K3USi2O8 (P-3m1)
functional: r2SCAN+U shifted to the HSE06 gap
n_o(589 nm): 1.75
refractive index n_c at 589 nm: 1.76

RaTcH9 (P63/mmc)
functional: r2SCAN shifted to the HSE06 gap
n_o(589 nm): 1.94
refractive index n_c at 589 nm: 2.00

orthorhombic TlPdUSe3 (#63)
functional: r2SCAN+rVV10 shifted to the HSE06 gap
index of refraction along a at a wavelength of 589 nm: 3.36
refractive index n_b at 589 nm: 3.16
refractive index n_c at 589 nm: 3.26

rhombohedral Na3PrCl6 (#146)
functional: r2SCAN+rVV10 shifted to the HSE06 gap
n_o(589 nm): 1.68
refractive index n_c at 589 nm: 1.67